DFT results

monoclinic Ge₂BiSbS₅ in Cm by r2SCAN -> unit-cell parameter a 12.39 angstrom, lattice constant b 5.517 angstrom, c lattice constant 8.692 angstrom, density ρ 4.713 g cm⁻³, average distance from each atom to its closest neighbor 2.467 angstrom, conventional unit cell angle β 131.0 °
orthorhombic SrPbTiSnO₆ in Pmm2 by r2SCAN -> atomic volume 13 Å³/atom
rhombohedral Ga₇P₅As₂ in R3m, (101̄0) plane strained biaxially by +3%, remaining dimensions unchanged by GFN1-xTB (tight binding) -> energy relative to the unstrained structure 18.64 meV/atom, mean in-plane normal stress in the tension-positive convention 4.053 GPa
rhombohedral PdNi in R3̄m, uniaxial strain ε = -1.5% along [112̄0] by PBE -> net spin moment 0.5 μB/atom
CsScCl4 in P42/nmc by PBE (remark: doubtful) -> CBM effective mass 3.74 m_0
orthorhombic Pb₂HfTiO₆ in Pmm2 by rSCAN -> calculated direct band gap 2.636 eV
hexagonal Ba₃C in P6₃/mcm by AM05 -> atomic volume 42 Å³/atom
tetragonal CrMoO₆ in P4/mmm by PET-OMAD-S (machine-learned potential) -> atomic volume 13 Å³/atom
monoclinic SrSn₂O₃ in P2₁/m by MS2 (remark: doubtful: it includes the strain energy of another functional's geometry) -> ΔEf -1.7 eV per atom
orthorhombic CdZnTe₂ in Pmn2₁, under biaxial strain of +2% in the (001) plane by PBE+D3 -> energy relative to the unstrained structure 6.604 meV/atom, mean in-plane normal stress in the tension-positive convention 1.651 GPa
orthorhombic Mg₃HgO₄ in Cmmm by PBE (remark: doubtful) -> orientationally averaged electronic relative permittivity εr,∞ 4.753
orthorhombic CsO₃Cl in Pnma, under biaxial strain of +1.2% in the (001) plane by PET-OMat-S (machine-learned potential) -> energy relative to the unstrained structure 0.301 meV/atom, mean in-plane normal stress in the tension-positive convention 0.164 GPa
BiSbSeTe₂, nanosheet by TPSS -> electron affinity χ 4.5 eV
orthorhombic Fe₂Co₃Ni₃ in Pmmm by EAM (force field) (remark: without LO-TO splitting) -> maximum zone-center phonon frequency (no LO-TO splitting) 311 cm⁻¹
Sn2S3Se in P3m1, -1% biaxial strain in the (0001) plane by PBE+D3(BJ) -> unit-cell parameter a 3.672 angstrom, c lattice constant 23.69 angstrom, density ρ 4.953 g cm⁻³, average distance from each atom to its closest neighbor 2.609 angstrom, shortest S nearest-neighbour distance 2.583 angstrom, longest S bond length in the first coordination shell 2.587 angstrom
Mo6CaS8 in R-3, -1.6% uniaxial strain along [0001] by rev-vdW-DF2 -> calculated band gap 0.0 eV [experiment: unstrained Mo6CaS8 (Chevrel phase, R-3): band gap = 0 eV (a metal, no gap)]
monoclinic Y₂ScInN₄ in Cm, under biaxial strain of +2% in the (001) plane by PBEsol -> longest In bond length in the first coordination shell 2.559 angstrom, strain perpendicular to the (001) plane -1.598 %
HfVS₄, nanosheet by PBEsol -> unit-cell parameter a 3.395 angstrom, lattice constant b 5.894 angstrom, average distance from each atom to its closest neighbor 2.401 angstrom, thickness between the outermost atoms 2.962 angstrom
rock-salt strontium sulfide by HSE06@PBE -> calculated direct band gap 4.077 eV [experiment: smallest direct gap = 4.83 eV (NaCl structure, 2 K, at X)]
Mg3ZnO4 in Pm-3m by revPBE+D3 -> calculated direct band gap 3.281 eV
hexagonal CuO (cupric oxide) in P6₃mc by rev-vdW-DF2 -> density ρ 5.830 g cm⁻³, average distance from each atom to its closest neighbor 1.916 angstrom, unit-cell parameter a 3.118 angstrom, c lattice constant 5.383 angstrom, shortest distance between copper and a neighbouring atom 1.916 angstrom [experiment: CuO (tenorite, C2/c): density = 6.5 g/cm³]
rhombohedral Al₈C₅ in R3̄m by PBEsol -> DOS within ~0.4 eV of EF 0.247 states/eV per atom
orthorhombic Zr₃GeO₈ in Pmmm by PBE (remark: without LO-TO splitting) -> maximum zone-center phonon frequency (no LO-TO splitting) 800 cm⁻¹
orthorhombic La₂Ti₂O₇ (lanthanum dititanate) in Cmc2₁, +3.6% shear deformation between [010] and [100] by r2SCAN+SOC (remark: doubtful) -> hole eff. mass (directional harmonic avg.) 4.149 m_0